Computed values

Q: What does DD-PBE0 on HSE06 geometries give for copper on the silicon site (Cu(Si)) in 4H-silicon carbide (P63mc, No. 186) (4H polytype, charge -1, spin 1, on the hexagonal site of Si, about C3v symmetry, nucleus: Si with 4 C at 1.84 to 1.90 Å, 3.14 Å from the atom with the most spin, mean of 3 alike) (remark: not fully relaxed; the isotropic part lacks core polarization)?
A: The isotropic hyperfine constant a(²⁹Si) is 8.32 MHz and the ²⁹Si anisotropic hyperfine parameter b (with A∥ = a + 2b) is 0.20 MHz.

Q: What does PBEsol on HSE06 geometries give for interstitial oxygen paired with a vacancy (O(i)–V(Si)) in silicon (charge +1, spin 1/2, about C2v symmetry, nucleus: Si with 4 Si at 2.36 Å, 5.74 Å from the atom with the most spin, mean of 4 alike) (remark: another electronic state than HSE06's; the isotropic part lacks core polarization)?
A: The isotropic hyperfine constant a(²⁹Si) is -3.76 MHz and the ²⁹Si anisotropic hyperfine parameter b (with A∥ = a + 2b) is -1.15 MHz.

Task: estimate the r2SCAN on HSE06 geometries result for nitrogen on the oxygen site paired with aluminum on the silicon site (N(O)–Al(Si)) in α-quartz silica (P3221, No. 154) (charge +1, spin 1/2, about C1 symmetry, nucleus: Si with 4 O at 1.58 to 1.73 Å, 2.84 Å from the atom with the most spin) (remark: the isotropic part lacks core polarization).
Answer: isotropic hyperfine constant a(²⁹Si) 9.05 MHz and ²⁹Si anisotropic hyperfine parameter b (with A∥ = a + 2b) -0.45 MHz

Q: What does DD-PBE0 on HSE06 geometries give for interstitial oxygen (O(i)) in β-silicon nitride (charge -1, spin 1/2, about Cs symmetry, nucleus: Si with 4 N at 1.74 Å, 3.06 Å from the atom with the most spin) (remark: this charge is never the stable one; the isotropic part lacks core polarization)?
A: The isotropic hyperfine constant a(²⁹Si) is -0.92 MHz and the ²⁹Si anisotropic hyperfine parameter b (with A∥ = a + 2b) is -0.53 MHz.

Task: estimate the DD-PBE0 on HSE06 geometries result for a nitrogen vacancy paired with an oxygen-on-nitrogen antisite (V(N)–O(N)) in disilicon dinitride oxide (Cmc21, No. 36) (charge +1, spin 1/2, about C1 symmetry, nucleus: Si with 1 O at 1.62 Å and 3 N at 1.71 to 1.73 Å, 3.0 Å from the atom with the most spin) (remark: this charge is never the stable one; the isotropic part lacks core polarization).
Answer: isotropic hyperfine constant a(²⁹Si) -19.1 MHz and ²⁹Si anisotropic hyperfine parameter b (with A∥ = a + 2b) -1.61 MHz

Q: What does HSE06 give for an oxygen vacancy (V(O)) in hafnium silicate (I41/amd, No. 141) (charge -3, spin 1/2, about Cs symmetry, nucleus: Si with 3 O at 1.77 to 1.78 Å and 1 Hf at 2.53 Å, 2.53 Å from the atom with the most spin) (remark: the state is in doubt; the isotropic part lacks core polarization)?
A: The isotropic hyperfine constant a(²⁹Si) is 41.0 MHz and the ²⁹Si anisotropic hyperfine parameter b (with A∥ = a + 2b) is -16.8 MHz.

Task: estimate the HSE06 result for interstitial boron (B(i)) in zinc-blende SiGe (F-43m, No. 216) (an ordered alloy, charge 0, spin 1/2, about Cs symmetry, nucleus: Si with 4 Ge at 2.37 to 2.40 Å, 5.5 Å from the atom with the most spin, mean of 2 alike) (remark: this charge is never the stable one; the isotropic part lacks core polarization).
Answer: isotropic hyperfine constant a(²⁹Si) -20.8 MHz and ²⁹Si anisotropic hyperfine parameter b (with A∥ = a + 2b) -1.40 MHz